{"compound": "amorphous Al2O3 with 7.2 OH per 100 Å² of surface", "system": "reaction O-[C3H9Si]* + GaMe3 → O-GaMe2* + [C3H9Si]Me (GaMe3 = trimethylgallium) at a full inhibitor layer of (dimethylamino)trimethylsilane (bound by SiMe3(NMe2) + H* → SiC3H9* + C2H7N; 2.7 per nm²), 1.11 nm² cell, gas at 10 Pa", "method": "transition-state theory on optB88-vdW//r2SCAN+rVV10", "remark": "not checked against measurements; one patch of a glass that a learned potential made; the slab has a lower form; with estimated vibrations", "log10(k/s⁻¹) from the adsorbed state at 250 °C": -8.6}
{"compound": "amorphous SiO2 with 4.1 OH per 100 Å² of surface", "system": "reaction O-H* + Mo(NtBu)2(NMe2)2 → O-Mo(NtBu)2(NMe2)* + HNMe2 (Mo(NtBu)2(NMe2)2 = bis(tert-butylimido)bis(dimethylamido)molybdenum) at a full inhibitor layer of trimethoxy(propyl)silane (bound by Si(nPr)(OMe)3 + H* → SiC5H13O2* + CH4O; 2.8 per nm²), 1.45 nm² cell, gas at 10 Pa", "method": "transition-state theory on rev-vdW-DF2//r2SCAN+rVV10", "remark": "not checked against measurements; from a constrained structure, not a true saddle; one patch of a glass that a learned potential made; the slab has a lower form; with estimated vibrations", "log10(k/s⁻¹) from the adsorbed state at 250 °C": -43.5}
{"compound": "amorphous HfO2 with 6.7 OH per 100 Å² of surface", "system": "reaction Hf(NMe2)4 → HfC8H24N4(H)* (in which the surface's O-H bond parts, with what it took from the surface in brackets; Hf(NMe2)4 = tetrakis(dimethylamido)hafnium) at a full inhibitor layer of benzenethiol (bound by PhSH + OH* → C6H5S* + H2O; 4.2 per nm²), less one molecule per cell,, 1.19 nm² cell, gas at 10 Pa", "method": "transition-state theory on rev-vdW-DF2//r2SCAN+rVV10", "remark": "not checked against measurements; an unconfirmed saddle; one patch of a glass that a learned potential made; with estimated vibrations", "log10(k/s⁻¹) from the adsorbed state at 250 °C": 7.9}
{"compound": "clean ruthenium (0001) surface", "system": "reaction [C2F3O2]* + Hf(NMe2)4 → NMe2* + [C2F3O2]Hf(NMe2)3* (Hf(NMe2)4 = tetrakis(dimethylamido)hafnium) at a full inhibitor layer of CF3COOH (bound by CF3COOH → C2O2F3* + ½ H2; 6.3 per nm²), 1.57 nm² cell, gas at 10 Pa", "method": "transition-state theory on rev-vdW-DF2//r2SCAN+rVV10", "remark": "not checked against measurements; from a constrained structure, not a true saddle; its electronic state is in doubt; the adsorbed precursor is ionized, so this holds only at about one per cell; with estimated vibrations", "log10(k/s⁻¹) from the adsorbed state at 250 °C": -53.1}
{"compound": "amorphous Si3N4 with 4.3 NH2 and 4.3 NH per 100 Å² of surface", "system": "reaction [C6H4N3]* + Ru(tmm)(CO)3 → [C6H4N3]Ru(tmm)(CO)2* + CO (Ru(tmm)(CO)3 = tricarbonyl(trimethylenemethane)ruthenium) at a full inhibitor layer of benzotriazole (bound by benzotriazole + NH2* → C6H4N3* + NH3; 3.4 per nm²), less one molecule per cell,, 1.16 nm² cell, gas at 10 Pa", "method": "transition-state theory on optB88-vdW//r2SCAN+rVV10", "remark": "not checked against measurements; from a constrained structure, not a true saddle; its edge-sharing tetrahedra may be unusually reactive; one patch of a glass that a learned potential made; the slab has a lower form; with estimated vibrations", "log10(k/s⁻¹) from the adsorbed state at 250 °C": -4.3}
{"compound": "clean tungsten (110) surface", "system": "reaction SiH3(NiPr2) → SiH3* + NiPr2* (SiH3(NiPr2) = (diisopropylamino)silane) at a full inhibitor layer of butanethiol (bound by BuSH → C4H9* + S* + ½ H2; 2.7 per nm²), 1.48 nm² cell, gas at 10 Pa", "method": "transition-state theory on rev-vdW-DF2//r2SCAN+rVV10", "remark": "not checked against measurements; an unconfirmed saddle; the inhibitors move aside, over an unknown barrier; with estimated vibrations", "log10(k/s⁻¹) from the adsorbed state at 250 °C": -3.6}
{"compound": "amorphous TiO2 with 4.1 OH per 100 Å² of surface", "system": "reaction [C6H6N]* + TiCl4 → Cl* + [C6H6N]TiCl3 at a full inhibitor layer of aniline (bound by aniline + OH* → C6H6N* + H2O; 2.7 per nm²), less one molecule per cell,, 1.46 nm² cell, gas at 10 Pa", "method": "transition-state theory on HSE06-D3(BJ)//r2SCAN+rVV10", "remark": "not checked against measurements; from a constrained structure, not a true saddle; one patch of a glass that a learned potential made; the products lie above the transition state; with estimated vibrations", "log10(k/s⁻¹) from the adsorbed state at 250 °C": -0.2}
{"compound": "Cu2O(100) with 5.6 bridging OH per 100 Å² (model for the native oxide on copper)", "system": "reaction O-H* + Ru(tmm)(CO)3 → O-Ru(CO)3(tmm·H)* (Ru(tmm)(CO)3 = tricarbonyl(trimethylenemethane)ruthenium) at a full inhibitor layer of bis(dimethylamino)dimethylsilane (bound by SiMe2(NMe2)2 + H* → SiC4H12N* + C2H7N; 1.4 per nm²), 1.43 nm² cell, gas at 10 Pa", "method": "transition-state theory on HSE06-D3(BJ)//r2SCAN+rVV10", "remark": "not checked against measurements; with estimated vibrations", "log10(k/s⁻¹) from the adsorbed state at 250 °C": -2.8}